First-principles data

CrMo14W in P4/mmm; r²SCAN; cell volume per atom: 15.4 Å³ per atom
CuNbSi2 in P4/nmm; r²SCAN; shear elastic modulus: 115 GPa; Young's modulus of elasticity: 283 GPa; ν: 0.23; crystallographic density D_x: 6.32 g/cm³; bulk modulus of elasticity: 172 GPa; elastic anisotropy index Aᵁ: 0.19
K2CuFe(CN)6 in C2/m; r²SCAN; nearest-neighbour bond length d(C–N): 1.17 Å; nearest-neighbour bond length d(Fe–C): 1.87 Å; nearest-neighbour bond length d(Cu–N): 1.98 Å; nearest-neighbour bond length d(K–N): 2.82 Å
FrRhH4 in C2/c; r²SCAN; electron effective mass for density of states calculations: 1.1 m_0; effective density of states in the conduction band at 300 K: 2.8e+19 per cm³; splitting between the lowest and second-lowest conduction bands: 0.85 eV; hole eff. mass: 1.7 m_0; effective hole mass for density of states calculations: 12 m_0; effective density of states for holes at T = 300 K: 1.1e+21 per cm³